Within LAK + Landauer transport, hydrogen at a Σ3 (110) twist grain boundary in body-centered cubic molybdenum (solute in interstitial positions, 1.19 per nm² of boundary area) (remark: the same calculation in r2SCAN missed its lab check on pure metals' clean boundaries; may not be converged) is found to have a specific resistance added to the clean boundary's of 0.020 fΩ m², a specific resistance of 0.811 fΩ m², a mean electron reflection probability of 47.4 % and a Landauer conductance per area of 0.5846 ×10¹⁵ S/m².
O at the asymmetric 35.4° grain boundary (1 -4 1)/(-11 -4 5) (Σ27) in fcc Cu (lowest-energy structure located, 4.92 solutes per nm²) was studied in PBEsol + Landauer transport (remark: the same calculation in r2SCAN missed its lab check on pure metals' clean boundaries; the solute changed the boundary's structure; a lower structure may exist), where its specific resistance added to the clean boundary's equals 0.554 fΩ m², its specific resistance equals 0.721 fΩ m², its mean electron reflection probability equals 45.0 % and its Landauer conductance per area equals 0.6236 ×10¹⁵ S/m².
interstitial C solute at the asymmetric 53° boundary with planes (12 -10 -2 3) and (-4 -6 10 13) in hcp Ru (stability rank 2 (of 123 sites, from the most stable down) by ML interatomic potential, 0.77 solute atoms per nm² of area) was studied in r²SCAN + Landauer transport (remark: this method missed its lab check on pure metals' clean boundaries), where its specific resistance added to the clean boundary's equals -0.009 fΩ m², its specific resistance equals 0.778 fΩ m², its mean electron reflection probability (incident from the (12 -10 -2 3) grain) equals 51.6 %, its mean electron reflection probability (incident from the (-4 -6 10 13) grain) equals 58.9 % and its Landauer conductance per area equals 0.7099 ×10¹⁵ S/m².
Within PBEsol + Landauer transport, copper on the Al sublattice at the Σ3 (111)[1-10] symmetric tilt grain boundary in NiAl with the CsCl structure (3.52 solute atoms/nm²) (remark: the same calculation in r2SCAN missed its lab check on pure metals' clean boundaries; the solute hardly binds there; the solute's site lies off the boundary plane; may not be converged) is found to have a specific resistance added to the clean boundary's of 0.195 fΩ m², a specific resistance of 0.874 fΩ m², a mean electron reflection probability of 48.7 % and a Landauer conductance per area of 0.5570 ×10¹⁵ S/m².
Within r²SCAN + Landauer transport, Cu at the Σ3 (111)[1-10] symmetric tilt grain boundary (coherent twin) in fcc Rh (substituting for Rh, 3.2 solute atoms per nm²) (remark: this method missed its lab check on pure metals' clean boundaries; may not be converged) is found to have a specific resistance added to the clean boundary's of 0.136 fΩ m², a specific resistance of 0.210 fΩ m², a mean electron reflection probability of 31.7 % and a Landauer conductance per area of 1.512 ×10¹⁵ S/m².
Ti at the Σ11 (113)[1-10] symmetric tilt grain boundary in fcc Ir (substituting for Ir, 2.72 solute atoms per nm²) was studied in r²SCAN + Landauer transport (remark: this method missed its lab check on pure metals' clean boundaries; the solute hardly binds there; the solute's site lies off the boundary plane; may not be converged), where its specific resistance added to the clean boundary's equals 0.183 fΩ m², its specific resistance equals 0.468 fΩ m², its mean electron reflection probability equals 48.8 % and its Landauer conductance per area equals 1.043 ×10¹⁵ S/m².
manganese on the Ru sublattice at the Σ3 (111)[1-10] symmetric tilt grain boundary in RuAl with the CsCl structure (6.49 solute atoms/nm²) was studied in r²SCAN + Landauer transport (remark: this method missed its lab check on pure metals' clean boundaries; the functionals differ widely on the added resistance; what a magnetic solute adds depends strongly on the functional; may not be converged), where its specific resistance added to the clean boundary's equals 0.66 fΩ m², its specific resistance equals 2.16 fΩ m², its mean electron reflection probability equals 75.0 % and its Landauer conductance per area equals 0.3468 ×10¹⁵ S/m².
Within r²SCAN + Landauer transport, Mn substituting for Ti at the (011) twin boundary in C54 TiSi2 (3.53 solute atoms per nm², with a the shortest axis and c the longest) (remark: this method missed its lab check on pure metals' clean boundaries; the solute hardly binds there; the solute's site lies off the boundary plane; what a magnetic solute adds depends strongly on the functional; the functionals differ on the solute's moment; may not be converged) is found to have a specific resistance added to the clean boundary's of 0.865 fΩ m², a specific resistance of 1.69 fΩ m², a mean electron reflection probability of 50.8 % and a Landauer conductance per area of 0.3006 ×10¹⁵ S/m².